DFT results

DFT (r2SCAN) gives a (100)-oriented surface of BiCuOTe (P4/nmm) (6.0-Å-thick slab) an electron work function of 3.63 eV.

DFT (PBE) gives a (110)-oriented surface of SnSeS (Imma) (13.3-Å-thick slab) (remark: doubtful: it includes the strain energy of another functional's geometry) a γ_surf of 0.23 J/m².

DFT (PBEsol) gives a (10-10) film of Ti2Ga (about 8 Å thick, with Sn for the outermost Ga) an average nearest-neighbour interatomic distance of 2.591 Å, a thickness between the outermost atoms of 7.051 Å and a separation between a replacement atom and the closest atom in the rest of the thin film of 2.713 Å.

DFT (PBE) predicts that NiRbKO₂ (Cmcm) has a V/N of 22.3 Å³ per atom.